formula	system	functional	remark	quadrupole coupling C_Q of ⁷¹Ga [MHz]
Ga2O3 with an amorphous structure	Ga atom (bonded to 4 O; 2.63 Å from the defect) at an O vacancy with one H 3.0 Å away (charge -1; as H on metal; the missing O was bonded to 3 Ga; the metals nearest to the vacant site are Ga at 1.5 Å, Ga at 1.8 Å, Ga at 2.3 Å, Ga at 3.2 Å and Ga at 3.5 Å)	LAK on r2SCAN geometries	such values missed their lab check; a learned potential made the glass; metals trap two of the electrons	-18.1